{"formula": "Na6ZnO4", "sg": "P63mc", "xc": "r2SCAN", "formation energy [eV/atom]": -1.46}
{"formula": "CdIn6As4Se4", "sg": "F-43m", "xc": "r2SCAN+rVV10", "formation energy [eV/atom]": -0.49}